DFT-HSE06 predicts that Ag₃Cu₂ (P4/mmm) has a calculated energy band gap of 0.0 eV.
GAM gives a zirconium-for-hafnium substitution (Zr_Hf) (14-fold site) in Hf₅Fe₂Au (I4/mcm) (1/20 substitution) a mean density of states in a window of roughly ±0.4 eV centred on EF of 0.941 states/eV per atom.
TM gives a sodium-for-aluminum substitution (Na_Al) in purple plague (AuAl₂) (x_Na = 3.12%) (remark: doubtful) a mean density of states in a window of roughly ±0.4 eV centred on EF of 0.347 states/eV per atom.
DFT-PBEsol predicts that SrCaHgP₂ (Cmc2₁) has a cell volume per atom of 24 Å³ per atom.
DFT-r2SCAN predicts that a platinum-for-antimony substitution (Pt_Sb) (site 3 of 3) in SbTe (P-3m1) (1/18 substitution) (remark: doubtful: it includes the strain energy of another functional's geometry) has a substitutional energy of 0.5 eV.
r2SCAN+rVV10 predicts that a neutral manganese antisite on the palladium site (Mn_Pd) (next to 2 Fe, 2 Mn, 6 Ni and 2 Pd) in Mn₂FePd₃Ni₆ (Amm2) (24-atom cell, chemical potentials of the pure elements) (remark: doubtful: it includes the strain energy of another functional's geometry) has a formation energy E_f of 0.1 eV.
rev-vdW-DF2 predicts that beryllium at a substitutional site (Be_Se) in Se (P3₁21) (x_Be = 5.56%) has a lattice parameter c of 5.032 angstrom, a mean dopant-site bond length (CN = 2) of 2.262 angstrom and a relative variation of the volume per atom of -2.329 %.
DFT-r2SCAN gives Ba₄Zn₄P₂BiSbO₂ (P1) a harmonic mean of the directional hole effective masses of 0.246 m₀ and an excess enthalpy over a mechanical mixture of Cm Ba₂Zn₂PSbO and Cm Ba₂Zn₂PBiO of 0.368 meV per atom.
HISS+SOC predicts that Te (010) (P2₁2₁2₁) (17.0-Å-thick slab) has an electron affinity (EA) of 4.3 eV. Experiment gives Te (P3121) an electron affinity of 4.6 eV.
DFT-r2SCAN predicts that a selenium-for-gallium substitution (Se_Ga) in GaP (x_Se = 3.7%) (remark: doubtful) has a total spin magnetic moment of the cell of 0.491 μB and a largest local magnetic moment (spin contribution) of 0.098 μB.
DFT-PBEsol gives a neutral Zn vacancy in Sc2Zn3Al (P63/mmc) (36-atom cell, from the pure elements) a formation energy E_f of 1.7 eV.
WC gives the neutral tin vacancy (V_Sn) (site 2 of 3) in La₂Pd₃InSn₄ (P-4m2) (calculated in a cell of 30 atoms) a mean density of states in a window of roughly ±0.4 eV centred on EF of 0.469 states/eV per atom.
DFT-HSE06 predicts that Zn₅CdSnO₈ (Immm) has a cell volume per atom of 11 Å³ per atom.
DFT-HSE06 predicts that a tin-for-germanium substitution (Sn_Ge) in CoNiGe₄ (Fmmm) (1/16 substitution) has a mean density of states in a window of roughly ±0.4 eV centred on EF of 0.262 states/eV per atom.
DFT-HSE06 gives the (100) surface of Pd8Au3 (C2/m) (8.5 Å film) a calculated energy band gap of 0.0 eV.
DFT-r2SCAN gives the (110) surface of Mg3IrCu (Cmcm) (8.6 Å film) (remark: doubtful) a mean density of states in a window of roughly ±0.2 eV centred on EF of 0.354 states/eV per atom.